Calculated properties

## zinc cyanamide (No. 122), (110) facet, film 12.4 angstroms in thickness
r²SCAN+D3(BJ) results
electron affinity: 2.79 eV

## AlP3 (No. 166), (0001) facet, film 9.1 angstroms in thickness
hybrid DFT (HSE06) results
electron affinity: 5.02 eV

## Ca2MgSbBi (Cmc21), (010) surface, 8.7 Å film
DFT (r2SCAN) results
electron affinity: 2.61 eV

## Mg2SrI6, Cl dopant on an I site (next to 2 Mg and 1 Sr) in a sheet, site fraction 1/18
DFT (r2SCAN) results
electron affinity: 2.70 eV

## Ga2Al2N3P (R3m), (11-20) surface, 8.2 Å film
DFT (PBEsol) results
electron affinity: 3.98 eV

## In3BiSb2Te9 (No. 8), 2D sheet, thickness of 2 layers
r²SCAN+D3(BJ) results
remark: doubtful
electron affinity: 4.95 eV

## KBaSb (P63/mmc), (11-20) surface, 11.9 Å film
DFT (r2SCAN) results
electron affinity: 2.14 eV

## beta-silver gallium oxide, (010) facet, film 10.6 angstroms in thickness
hybrid DFT (HSE06) results
electron affinity: 4.90 eV

## In2Al3P5 (C2), (100) surface, 13.3 Å film
PBEsol+D3(BJ) results
electron affinity: 3.48 eV

## RbTlS (C2/m), (110) surface, 16.8 Å film
HISS results
electron affinity: 2.08 eV

## AlInPSb (No. 156), (11-20) facet, film 10.6 angstroms in thickness
mBEEF results
electron affinity: 4.01 eV

## Ca5SrO6 (No. 12), (010) facet, film 10.3 angstroms in thickness
DFT (r2SCAN) results
electron affinity: 1.15 eV

## Po3Bi2 (No. 166), 2D sheet, layer count 1
HSE06+D3(BJ) results
electron affinity: 4.34 eV

## LaInPo2 (Amm2), (110) surface, 9.7 Å film
TM results
electron affinity: 3.31 eV

## corundum-type vanadium(III) oxide (No. 167), (10-11) facet, film 6.0 angstroms in thickness
DFT (r2SCAN) results
electron affinity: 4.12 eV

## La2ScTiO6 (P21/c), (010) surface, 5.7 Å film
hybrid DFT (HSE06) results
electron affinity: 1.74 eV

## BeCdZnTe3 (P3m1), (11-20) surface, 6.4 Å film
WC results
electron affinity: 3.80 eV

## Ni2Ge3O8 (No. 12), (110) facet, film 9.8 angstroms in thickness
vdW-DF2 results
electron affinity: 5.84 eV

## tetragonal yttrium oxychloride, (100) facet, film 5.8 angstroms in thickness
optB88-vdW results
electron affinity: 2.22 eV

## Li2ZrF6 (P-31m), (11-20) surface, 10.0 Å film
r²SCAN+D3(BJ)-ATM results
electron affinity: 2.18 eV

## KAsF6 (C2/m), (010) surface, 3.8 Å film
DFT-LDA results
electron affinity: 3.56 eV

## NiSiSe, (100) slab, approximately 8 Å thick, with S on the outermost Se sites
DFT (r2SCAN) results
electron affinity: 4.70 eV

## AlInPAs (No. 8), (010) facet, film 6.1 angstroms in thickness
DFT (PBEsol) results
electron affinity: 4.88 eV

## AlInAsSb (No. 160), (11-20) facet, film 10.8 angstroms in thickness
DFT (PBEsol) results
electron affinity: 4.27 eV